| crystal | case | functional | remark | result |
|---|---|---|---|---|
| gaseous C6F12O | name: perfluoro(2-methyl-3-pentanone) | G0W0@ωB97X-D3(BJ)//ωB97X-D3(BJ) | not checked against measurements | binding energy of occupied level 13 (counted from the highest, with levels of like energy grouped) 20.2 eV; binding energy of occupied level 14 (counted from the highest, with levels of like energy grouped) 21.1 eV; binding energy of occupied level 15 (counted from the highest, with levels of like energy grouped) 21.5 eV; binding energy of occupied level 16 (counted from the highest, with levels of like energy grouped) 21.7 eV; binding energy of occupied level 17 (counted from the highest, with levels of like energy grouped) 22.5 eV; binding energy of occupied level 18 (counted from the highest, with levels of like energy grouped) 23.6 eV |
| gaseous HfF4(py) | name: tetrafluoro(pyridine)hafnium | G0W0@ωB97X-D3(BJ)//ωB97X-D3(BJ) | not checked against measurements | binding energy of occupied level 13 (counted from the highest, with levels of like energy grouped) 17.2 eV; binding energy of occupied level 14 (counted from the highest, with levels of like energy grouped) 17.3 eV; binding energy of occupied level 15 (counted from the highest, with levels of like energy grouped) 18.9 eV; binding energy of occupied level 16 (counted from the highest, with levels of like energy grouped) 21.7 eV; binding energy of occupied level 17 (counted from the highest, with levels of like energy grouped) 25.3 eV; binding energy of occupied level 18 (counted from the highest, with levels of like energy grouped) 26.3 eV |
| gaseous SeMe(NEt2) | name: (diethylamido)(methyl)selenium | G0W0@ωB97X-D3(BJ)//ωB97X-D3(BJ) | - | binding energy of occupied level 13 (counted from the highest, with levels of like energy grouped) 16.3 eV; binding energy of occupied level 14 (counted from the highest, with levels of like energy grouped) 18.4 eV |
| gaseous BEt2 | name: diethylboron | G0W0@ωB97X-D3(BJ)//ωB97X-D3(BJ) | not checked against measurements | binding energy of occupied level 13 (counted from the highest, with levels of like energy grouped) 21.0 eV; binding energy of occupied level 14 (counted from the highest, with levels of like energy grouped) 24.2 eV |